Ti$_{6}$Nb$_{2}$VZn$_{3}$ (space group Cmmm), under biaxial strain of -2.4% in the (001) plane; HISS; calculated band-gap energy 0.00 eV
In$_{2}$Ga$_{2}$Al$_{2}$Sb$_{5}$As (space group P1); HSE06 hybrid DFT; average nearest-neighbor distance around Sb (CN = 4) 2.717 Å
NaRhF6 (space group R-3); DFT (PBEsol); average DOS within approximately ±0.2 eV of the Fermi level 0.918 states/eV per atom; spin polarisation near the Fermi level -100 %; VRH shear modulus G 5.78 GPa; aggregate Young's modulus Y (VRH) 12.89 GPa; elastic stiffness coefficient c$_{11}$ 11.51 GPa; elastic stiffness coefficient c$_{12}$ -2.30 GPa
Nb$_{2}$ZnCl$_{6}$ (space group C2/m), with the lattice vectors of Nb$_{2}$CdCl$_{6}$; rVV10; wavenumber of the lowest-lying optical phonon at the Brillouin zone centre (negative if imaginary) 62.11 cm^-1
AgTlSe2 (space group R-3m), -1.2% biaxial strain in the (11-20) plane; PET-MAD-S 1.6 (machine-learned potential) (remark: without LO-TO splitting); highest Γ-point phonon frequency 136 cm^-1
W3Ag (space group Pm-3m); SCAN; ΔH$_{f}$ 0.58 eV atom⁻¹
SnGe$_{2}$Pb$_{2}$ (space group Imm2); DFT-LDA; calculated band-gap energy 0.00 eV
TiWSe2Te2 (space group P3m1), on the lattice of NbWSe2Te2; DFT (PBEsol); average DOS within approximately ±0.2 eV of the Fermi level 0.366 states/eV per atom